When the band of the umbrella of CH3 bonded to N (mixed with the antisymmetric deformation of CH3 bonded to Si; 2 modes per cell) at the reacting site after the step SiMe3(NMe2) → SiMe3* + NMe2* on Cu(111) with no preadsorbed species (0.9 nm² cell) is calculated with rev-vdW-DF2 (remark: not checked against measurements; the product may have lower forms), the IR band intensity per simulation cell (electric field along the surface normal) is 0.9 km/mol.
We ran r²SCAN on V dopant replacing Si at the Frank partial bounding an intrinsic stacking fault in Si [Fd-3m] (Burgers vector 1/3⟨111⟩, line along ⟨110⟩, fault plane (111), core structure: 5/7 ring, with every atom fourfold, one defect per 15.4 Å of line) and found that its nearest-neighbor distance of V at the dislocation core, charge state 0 is 2.47 Å, its Löwdin Q(V), core site, charge state 0 is 0.70 e, its Hirshfeld-projected atomic moment of vanadium at the dislocation core for defect charge 0 is 2.35 μ_B, its distance of the lowest-energy site from the dislocation core centre, charge state 0 is 1.5 Å and its excess Voronoi volume of its most stable site in the clean dislocation core, for charge state 0 is 5.8 %.
We ran ωB97M-V//ωB97X-D3(BJ) on the gas-phase protolysis Sn(OH)Cl3 + H2O → Sn(OH)2Cl2 + HCl (remark: this method missed its lab check on activation energies; the saddle lies below the separated products) and found that its enthalpy barrier at 298 K with respect to the free reactants on the singlet potential energy surface is 46.6 kJ/mol.
We ran optB88-vdW//rev-vdW-DF2 on the reaction TaCl* → Ta* + Cl* on Si-terminated TaSi2(10-12) precovered with 15.7 Si per nm² (1.53 nm² cell) (remark: the same calculation in rev-vdW-DF2 missed its lab check on clean surfaces' barriers; the layer has a lower arrangement that the search missed; the surface itself rearranges; the layer rearranges into a higher form than its reference, and a lower one may exist; the layer is metastable; only an estimate, as no saddle converged) and found that its difference in gas-referenced transition-state energy between the covered and clean surfaces (covered − clean) is -1.06 eV.
When a vanadium-on-Al substitution in ordered Ga0.5Al0.5Sb [P-4m2] (an ordered alloy) is calculated with r²SCAN+rVV10 with HSE06 band edges (remark: a charge may not be stable; a further charge may be stable; this method missed its lab check), the highest stable defect charge state is 0.00 e and the lowest stable charge state q is -1 e.
We ran r²SCAN on an O atom (bonded to 1 Ga and 2 Zn; 3.14 Å from the defect) at interstitial H (charge -1; as H on metal; nearest metals Zn at 1.6 Å, Zn at 1.8 Å, Zn at 2.9 Å, In at 3.3 Å and Ga at 3.5 Å) in amorphous In-Ga-Zn-O (In:Ga:Zn = 1:2:1) (remark: not checked against measurements; a learned potential made the glass; usually not the lowest form at this charge; includes a lasting rearrangement of the glass; without the cell's charged background, about 0.2 eV higher per unit of positive charge; with the core hole its sign may differ) and found that its O 1s XPS binding energy shift (initial-state approximation) referenced to the mean of all O sites in the defect-free film is -0.30 eV and its O 1s BE shift (initial state only, same atom, defective minus pristine) is -0.10 eV.
When the etch step (*Ge)(*Si)(*SiH)GeH + HCl(g) → (*Ge)(*Si)GeHCl + *SiH2 (HCl breaking the Ge-Si dimer bond) on Si0.5Ge0.5(100)-2×1 with one H saturating the dangling bond of each dimer atom (at the Ge that starts bonded to H at 1.54, Si at 2.40, Si at 2.46 and Ge at 2.44 Å, whose 2.46 Å bond breaks, 1.22 nm² cell) is calculated with r²SCAN+rVV10 (remark: its k-points omit Γ, so the gap may be too wide; one random arrangement of the alloy), the slab HOMO energy vs. vacuum before the reaction step is -5.06 eV and the vacuum-referenced lowest unoccupied eigenvalue of the slab prior to the step is -3.38 eV.
When NH3-facilitated water attack on cluster-modeled WO3 (WO2(OH)-OWO2OH) with W-O bond rupture in an aqueous medium (3 further explicit waters, etchant at 1 mol/L, hydrolysis) is calculated with ωB97M-V/C-PCM//B3LYP-D4 (remark: this method missed its lab check; the vibrations don't confirm a saddle; includes the metal's uptake of water; the metal may hold too few waters; forms with a further bridge, which can be much lower, were left out), the G(TS) − ΣG(isolated reactants) for W–O bond cleavage at 25 °C is -70.3 kJ/mol.
We ran ωB97M-V//r²SCAN+rVV10 on the etch step (*N)SiF3 + HCl(g) + H2O(g) → *NH + H2O(g) + SiClF3(g) (HCl breaking the last Si-N back bond, with H2O as the proton's relay; once the site has reacted with 2 HF; the site also has a dative bond) on β-Si3N4(0001) with a NH2 coverage of 6.0 nm⁻² and a NH coverage of 6.0 nm⁻² (1.50 nm² cell) (remark: not checked against measurements; other bonds change too; the by-product is still bonded; the reference surface relaxed to a lower form) and found that its E(adsorbed products) − E(separated reactants) is -1.27 eV and its desorption energy (E_des) of both product molecules is 1.34 eV.
When the gas-phase formation of WO2(OOH)Cl and HCl from WO2Cl2 and H2O2 by protonolysis is calculated with transition-state theory with Eckart tunneling on r²SCAN-D4//ωB97X-D3(BJ) (remark: the same calculation in ωB97M-V missed its lab check on rates), the log₁₀[k_∞(100 °C)/(cm³ molec⁻¹ s⁻¹)] is -17.7, the log₁₀[k_∞(200 °C)/(cm³ molec⁻¹ s⁻¹)] is -17.1, the log₁₀[k_∞(300 °C)/(cm³ molec⁻¹ s⁻¹)] is -16.6 and the log₁₀[k_∞(400 °C)/(cm³ molec⁻¹ s⁻¹)] is -16.3.
When Al,W:HfO2, orthorhombic Pbcn, 12.5% Al + 6.25% W on cation sites (stress-free, one quasi-random Hf26Al4W2O64 cell) is calculated with r²SCAN+rVV10, the effective coordination number of oxygen is 2.8 and the average bond distance of O to its bonded neighbors is 2.034 Å.
We ran rev-vdW-DF2 on Ir(CH2CCH2)(CO)3 adsorbed on CH3C-precovered Ir(111) with 6.2 CH3C per nm² (1.61 nm² cell) (remark: an adsorbed state may be short-lived) and found that its shortest Ir-Ir bond length at the adsorbate/surface interface is 2.60 Å, its d(C_ads–Ir_surf), shortest is 1.91 Å, its length of the longest Ir-C bond within the adsorbed species is 2.26 Å, its length of the longest C-C bond within the adsorbed species is 1.50 Å and its length of the longest C-O bond within the adsorbed species is 1.19 Å.
We ran PBEsol on HSE06 geometries on Ag on Zn's site next to N on O's site in wurtzite ZnO [P63mc] (charge 0, spin 1, about C1 symmetry, nucleus: Zn with 3 O at 1.95 to 1.98 Å and 1 N at 1.97 Å, 1.97 Å from the atom with the most spin) (remark: the ground state is unsure; the isotropic part lacks core polarization) and found that its a_iso(⁶⁷Zn) is -9.94 MHz and its b(⁶⁷Zn) (hyperfine convention A∥ = a + 2b) is 1.54 MHz.
We ran G0W0@ωB97X-D3(BJ)//ωB97X-D3(BJ) on gaseous BHBr (name: bromohydridoboron) (remark: not checked against measurements) and found that its electron binding energy of occupied level 7, numbered downward from the highest with degenerate levels taken together is 17.4 eV and its electron binding energy of occupied level 8, numbered downward from the highest with degenerate levels taken together is 25.2 eV.
We ran PBEsol on r²SCAN geometries on the point defect Ga(Ta) in Ta4N3 [I4/mmm] (vacancy-ordered rock-salt structure, the lowest of the inequivalent sites) (remark: not checked against measurements) and found that its defect formation energy of dissolved Ga, chemical potentials fixed by bulk Ga and bulk Ta is 2.45 eV.
When Al3Nb [I4/mmm] (D022 structure, in compression along [001], other stresses relaxed) is calculated with GGA-PBEsol, the true stress in compression at 12% strain is 33.1 GPa, the true stress in compression at 14% strain is 34.1 GPa, the true stress in compression at 15% strain is 33.7 GPa and the true stress in compression at 16% strain is 32.8 GPa.
We ran RPBE//rev-vdW-DF2 on the reaction SiH3Cl* → SiH2Cl* + H* on Si-terminated IrSi(011) (axes b < a < c) precovered with 4.4 PF3 per nm² (1.57 nm² cell) and found that its reverse E_a relative to isolated adsorbed products is 0.50 eV and its difference in gas-referenced transition-state energy between the covered and clean surfaces (covered − clean) is 0.68 eV.
When the F(O)–F(O) complex in zircon-type HfSiO4 (charge +1, spin 1/2, about C2 symmetry, nucleus: Si with 2 O at 1.63 Å and 2 F at 1.79 Å, with the most spin) is calculated with HSE06 (remark: this charge is never the stable one), the Voronoi atomic spin population ρ is 0.562 electrons, the PAW-sphere s spin population of the atom is 0.145 electrons, the p-orbital spin population in the atom's PAW sphere is 0.146 electrons and the integrated d spin density inside the atomic PAW sphere is 0.016 electrons.
We ran r²SCAN on an O atom (bonded to 3 Ga; 3.02 Å from the defect) (the higher in shift of 2 such) at an O vacancy with one H 2.0 Å away (charge -1; as H on metal; the missing O was bonded to 3 Ga; the metals nearest to the vacant site are Ga at 1.2 Å, Ga at 1.5 Å, Ga at 2.9 Å, Ga at 3.3 Å and Ga at 3.5 Å) in amorphous Ga-Zn oxide (Ga:Zn = 5:1) (remark: not checked against measurements; a learned potential made the glass; metals trap two of the electrons; includes a lasting rearrangement of the glass; without the cell's charged background, about 0.2 eV higher per unit of positive charge; with the core hole its sign may differ) and found that its O 1s XPS binding energy shift (initial-state approximation) referenced to the mean of all O sites in the defect-free film is 0.61 eV and its O 1s BE shift (initial state only, same atom, defective minus pristine) is -0.41 eV.
We ran harmonic transition-state theory on RPBE//rev-vdW-DF2 on the bond-breaking step N2O* → NO* + nitrogen adatom on ruthenium (0001) with a preadsorbed CH2CHCHCH2 density of 2.0 nm⁻² (1.02 nm² cell) and found that its lg(k_fwd/s⁻¹) at 200 °C is 11.8, its lg(k_fwd/s⁻¹) at 300 °C is 12.0, its lg(k_fwd/s⁻¹) at 400 °C is 12.2, its lg(k_rev/s⁻¹) at 300 °C, site-normalised, unit coverages is -5.6 and its log10 of the probability of reaction per impinging gas molecule at 300 °C, provided the layer does not block it is -1.6.
When substitutional platinum on an tantalum site in a-Ru50Ta50 (mean over sites) is calculated with RPBE on r²SCAN geometries (remark: the same calculation in r2SCAN missed its lab check; a learned potential made the glass; only 2 sites gave a value; sites were chosen for an easy hop of the host's atom), the activation energy of the vacancy hop relative to that of Ta itself (difference in barriers minus vacancy binding) is 0.32 eV.
When a vacancy on the Si site near the interface of the HfO2/SiO2 layers on Si(110) (6.5 Å into the Si from interface 1, the upper (110) face of Si against SiO2, at a site bonded to 4 Si) is calculated with r²SCAN (remark: one site in one model; one charge is only metastable; a nearby site is lower; a lower state of another sort isn't counted; the same calculation in HSE06 missed its lab check), the (+2/+1) charge transition level above the Si VBM is -0.34 eV.
We ran HISS on substitutional Si on the C site near the Al2O3/4H-SiC(0001) interface (0.5 Å into the 4H-SiC from interface 2, the C face, (000-1), of 4H-SiC against Al2O3, at a site bonded to 1 O + 3 Si) (remark: one site in one model; shallow levels aren't counted; involves a charge that breaks a bond of the interface's own) and found that its stable charge state in the p-type limit (E_F at the top of the 4H-SiC valence band) is 2 e and its equilibrium defect charge with E_F aligned to the bottom of the conduction band of 4H-SiC is -2 e.
We ran PBE0-D3(BJ)//ωB97X-D3(BJ) on the product-side complex on the gas-phase ligand-exchange pathway from Al(C2H5)2Cl + Zn(C2H5)2 to Al(C2H5)3 + Zn(C2H5)Cl (singlet) (remark: not checked against measurements) and found that its relative enthalpy at 298 K (vs. separated reactants) is -69.1 kJ/mol.
When α-In2Se3-type monolayer AlGaSe3 (Se-Al-Se-Ga-Se, bottom to top) (the polar form is the one with its fourfold metal below, uniform polarization reversal at fixed lattice) is calculated with LDA (remark: not checked against measurements), the polarisation switching barrier measured from the polar form is 6.49 meV per 5-atom cell and the switching barrier back from the reversed form is 400.99 meV per 5-atom cell.
We ran rev-vdW-DF2 on SiHCl2 adsorbed on Si-terminated CoSi2(111) precovered with 0.7 iPr-dad per nm² (1.49 nm² cell, iPr-dad: 1,4-diisopropyl-1,4-diazabutadiene) (remark: this method missed its lab check on clean surfaces; the clean surface's cell may differ in width) and found that its ΔΔE_ads vs. clean surface (positive = weaker binding) is -0.23 eV.
When N(CH3)2-covered Al/Ru-terminated RuAl(110) (1.01 nm² cell) is calculated with rev-vdW-DF2 (remark: at best metastable in rev-vdW-DF2; a forced packing, past saturation), the Φ at 7.9 adsorbates per nm² is 2.75 eV and the Δq_Bader per adsorbate (mean, negative for electron gain) at 7.9 nm⁻² is -0.73 e.
We ran rev-vdW-DF2 on the transition state for diffusion of H into the TiN(100) surface (the most weakly bound atom of an adsorbed layer of 9.8 H atoms/nm² (7 per cell), with the others left on the surface, between its most stable site on the surface and that up to 2.15 Å deep) (remark: rough, as the saddle is mainly a motion of other atoms; the saddle leads to a state with another adatom moved) and found that its H vibrational frequency (lower of two transverse modes, frozen lattice) is 1316 cm⁻¹ and its higher of the two H vibrational frequencies perpendicular to the path (host atoms fixed) is 1482 cm⁻¹.
We ran r²SCAN+rVV10 on the etch step (*Ge)Si(OH)3 + HF(g) → *GeH + SiF(OH)3(g) (HF breaking the last Si-Ge back bond) on Ge(111), with one H on each top Ge atom (1.25 nm² cell) and found that its ZPE(TS) − ZPE(adsorbed reactant) is -0.11 eV, its zero-point vibrational energy (ZPVE) contribution to the transition state energy relative to isolated reactants is -0.01 eV, its zero-point vibrational energy (ZPVE) correction to the pre-reaction adsorption energy is 0.11 eV and its vibrational zero-point energy of the separated products relative to that of the separated reactants is -0.01 eV.
When the reaction 5 Ti(CH3)2Cp2(g) + 12 SiHCl3(g) → Ti5Si3(s) + 9 SiCl4(g) + 10 CpH(g) + 5 C2H4(g) + 6 H2(g) is calculated with ωB97M-V with measured sublimation enthalpies and rev-vdW-DF2's formation energy of the solid (remark: this method missed its lab check), the enthalpy of reaction at 298 K is 5.27 eV.
We ran B2GP-PLYP-D3(BJ)//ωB97X-D3(BJ) on the gas-phase dissociation V(NtBu)Br3 → V(NtBu)Br2 + Br (remark: not checked against measurements; the double hybrid and the other functionals disagree; spin-contaminated) and found that its bond dissociation energy D_0 is 4.37 eV.
We ran r²SCAN on diamond (Fd-3m) with Ge on 0.781% of the C sites (1.4×10²¹ cm⁻³) (periodic array of neutral dopants, at the undoped r2SCAN lattice, site symmetry -43m) (remark: not checked against measurements) and found that its ⟨d_NN⟩ around Ge is 1.764 Å, its displacement of the Ge atom from its ideal lattice site is 0.00 Å and its mean radius R_1 of the replaced atom's first coordination shell in the dopant-free host is 1.541 Å.